First-principles data

When one impact of a neutral 35 eV Ar atom on rearranged a-Si₃N₄ slab with NH₂ and NH species (incident along the normal, aimed at a point 0.1 Å from the highest Si atom, on a line that passes 0.60 Å from H 0.7 Å above the top and 0.66 Å from N at the top, slab at 0 K) is calculated with r2SCAN molecular dynamics (remark: the total energy wasn't well conserved; one trajectory, not a mean; a learned potential made the glass), the maximum recoil energy E_r,max of Si slab atoms is 1.43 eV, the maximum recoil energy E_r,max of N slab atoms is 14.39 eV and the maximum recoil energy E_r,max of H slab atoms is 2.79 eV.